Calculated properties

4H-SiC, substitutional Ni impurity at the Si site, 4H polytype, charge +1, spin 1/2, on the hexagonal site of Si, about Cs symmetry, nucleus: C with 3 Si at 1.87 to 1.88 Å and 1 Ni at 1.94 Å, 1.94 Å from the atom with the most spin by PBEsol on HSE06 geometries → ¹³C Fermi contact term a 51.3 MHz, dipolar ¹³C hyperfine coupling constant T (A∥ = a_iso + 2T) 21.2 MHz, site spin magnetisation (Voronoi-cell integration) 0.225 electrons